Calculated properties

| Crystal | System | Functional | Remark | Result |
|---|---|---|---|---|
| gaseous BMe3(OMe2) | name: (dimethyl ether)trimethylboron | G0W0@ωB97X-D3(BJ)//ωB97X-D3(BJ) | not checked against measurements | ionisation energy of occupied level 14, counted from the highest, degenerate levels grouped 21.3 eV; ionisation energy of occupied level 15, counted from the highest, degenerate levels grouped 22.1 eV; ionisation energy of occupied level 16, counted from the highest, degenerate levels grouped 22.6 eV; ionisation energy of occupied level 17, counted from the highest, degenerate levels grouped 24.3 eV; ionisation energy of occupied level 18, counted from the highest, degenerate levels grouped 33.0 eV |
| gaseous InMe3(SMe2) | name: (dimethyl sulfide)trimethylindium | G0W0@ωB97X-D3(BJ)//ωB97X-D3(BJ) | not checked against measurements | ionisation energy of occupied level 14, counted from the highest, degenerate levels grouped 23.6 eV; ionisation energy of occupied level 15, counted from the highest, degenerate levels grouped 25.8 eV |
| gaseous SnCpCl3 | name: trichloro(cyclopentadienyl)tin | G0W0@ωB97X-D3(BJ)//ωB97X-D3(BJ) | not checked against measurements | ionisation energy of occupied level 14, counted from the highest, degenerate levels grouped 23.0 eV; ionisation energy of occupied level 15, counted from the highest, degenerate levels grouped 24.8 eV; ionisation energy of occupied level 16, counted from the highest, degenerate levels grouped 25.5 eV; ionisation energy of occupied level 17, counted from the highest, degenerate levels grouped 27.2 eV |
| gaseous Ga(acac)3 | name: tris(acetylacetonato)gallium | G0W0@ωB97X-D3(BJ)//ωB97X-D3(BJ) | not checked against measurements | ionisation energy of occupied level 14, counted from the highest, degenerate levels grouped 14.4 eV; ionisation energy of occupied level 15, counted from the highest, degenerate levels grouped 14.8 eV; ionisation energy of occupied level 16, counted from the highest, degenerate levels grouped 15.0 eV; ionisation energy of occupied level 17, counted from the highest, degenerate levels grouped 15.7 eV; ionisation energy of occupied level 18, counted from the highest, degenerate levels grouped 15.9 eV; ionisation energy of occupied level 19, counted from the highest, degenerate levels grouped 16.1 eV |
| gaseous InMe3(py) | name: trimethyl(pyridine)indium | G0W0@ωB97X-D3(BJ)//ωB97X-D3(BJ) | not checked against measurements | ionisation energy of occupied level 14, counted from the highest, degenerate levels grouped 20.5 eV; ionisation energy of occupied level 15, counted from the highest, degenerate levels grouped 20.9 eV; ionisation energy of occupied level 16, counted from the highest, degenerate levels grouped 21.2 eV; ionisation energy of occupied level 17, counted from the highest, degenerate levels grouped 21.4 eV; ionisation energy of occupied level 18, counted from the highest, degenerate levels grouped 22.4 eV; ionisation energy of occupied level 19, counted from the highest, degenerate levels grouped 22.7 eV |
| gaseous Sn(OH)(acac) | name: (acetylacetonato)(hydroxo)tin | G0W0@ωB97X-D3(BJ)//ωB97X-D3(BJ) | not checked against measurements | ionisation energy of occupied level 14, counted from the highest, degenerate levels grouped 15.7 eV; ionisation energy of occupied level 15, counted from the highest, degenerate levels grouped 15.8 eV; ionisation energy of occupied level 16, counted from the highest, degenerate levels grouped 16.6 eV; ionisation energy of occupied level 17, counted from the highest, degenerate levels grouped 16.9 eV; ionisation energy of occupied level 18, counted from the highest, degenerate levels grouped 18.7 eV; ionisation energy of occupied level 19, counted from the highest, degenerate levels grouped 19.7 eV |